Calculated properties

[r2SCAN] Si (No. 227), brittle cleavage parallel to the (100) crystallographic plane, bulk interplanar distance at the cut d = 1.36 Å: traction (at a rigid opening of 1.4 Å) = 18.6 GPa, traction (at a rigid opening of 1.9 Å) = 9.88 GPa, traction (at a rigid opening of 2.6 Å) = 3.80 GPa, traction (at a rigid opening of 3.6 Å) = 0.90 GPa
[r2SCAN] Al (Fm-3m), cleavage through a sheet of Re on Al sites in the (111) plane, 3.63 Re per nm² or 1 per 4 primitive cells of the plane, neutral cell, cut between atomic planes 2.30 Å apart: traction (at a rigid opening of 2.2 Å) = 3.03 GPa